ErNiSi2Zn (131) surface (Cmmm), no spin | r²SCAN | work function Φ 4.06 eV
TaCr2 (Fd-3m) | LDA | compression modulus 276 GPa
FeRu3Si4 (01-18) surface (R-3m), no spin | r²SCAN | work function Φ 4.93 eV
BiHg4Ra8Sn3 (Pm-3m) | r²SCAN | atomic volume 41.1 Å^3/atom
matlockite-type BiIO, temperature: 300 | r2SCAN+rVV10 | lattice thermal conductivity along the most conductive direction at 300 K (dispersion-corrected r2SCAN) 3.7 W/(m K) | isotopically pure average lattice thermal conductivity at 300 K (r2SCAN, BTE) 2.66 W/(m K) | Γ_4ph/Γ_total of heat-carrying phonons at 300 K (r2SCAN, BTE) 16.0 % | MFP below which phonons contribute 50% of κ_lat at 300 K (r²SCAN, BTE) 17.2 nm | κ_lat along the a axis at 300 K from the phonon Boltzmann equation in r2SCAN 3.70 W/(m K) | r2SCAN lattice thermal conductivity κL in the b direction at 300 K from the phonon Boltzmann equation 3.70 W/(m K)
Fe2RuSe3Te3 (110) surface (P212121), no spin | r2SCAN+rVV10 | surface energy 1.25 J m-2
LiNO3Sc3 (Pm-3m) | r²SCAN | difference in %R between polarizations (λ = 633 nm) 0 points | mean interband contribution to Im ε between 800 and 2500 nm 1.0 | ⟨σ_abs⟩/V over the 700–1350 nm band for a small sphere in H₂O 37.6 μm² per μm³ | ⟨σ_abs⟩/V over the 400–700 nm band for a small sphere in H₂O 17.0 μm² per μm³
AuBiNa2 (Cmcm), temperature: 600, bands: hse06, carriers: electrons, doping: 19 | strained cells' levels (r2SCAN, without spin-orbit coupling) | deformation potential constant E1 for electrons 1.9 eV
GeHg2Te4 (I-4), temperature: 600, bands: hse06, carriers: electrons, doping: 19 | strained cells' stresses (r2SCAN+rVV10) | input longitudinal modulus for the AMSET calculation 55 GPa
ordered Mg0.25Zn0.75Au (R-3m) | r²SCAN | theoretical Eg 0.00 eV
NaY3Se4 (I4/mmm) | r²SCAN | atomic volume 24.1 Å^3/atom
orthorhombic N2SnZn (Pna21), temperature: 300 | Boltzmann equation in PET-MAD, on a structure that the potential relaxed and DFT didn't | relative weight of the Wigner coherence term in κ_lat at 300 K (BTE with an ML interatomic potential) 0.53 % | MLIP-BTE ratio of four-phonon to total scattering for heat-conducting modes at T = 300 K 5.3 % | phonon MFP at 50% of cumulative κL at 300 K from the Boltzmann transport equation with an MLIP 237.4 nm | κ_lat (a axis, 300 K, MLIP-BTE) 44.98 W/(m K) | κph,b (300 K, MLIP + BTE) 43.63 W/(m K) | lattice thermal conductivity along [001] at 300 K obtained by solving the BTE with MLIP force constants 49.28 W/(m K)